{"compound": "Ni2SnAs (nickel tin arsenide)", "space_group": "No. 59", "method": "r2SCAN meta-GGA", "shear modulus [GPa]": 52, "modulus of elasticity [GPa]": 139}
{"compound": "B2C2Mg3O12Si", "space_group": "No. 148", "method": "r2SCAN+rVV10", "shear modulus [GPa]": 96, "modulus of elasticity [GPa]": 238}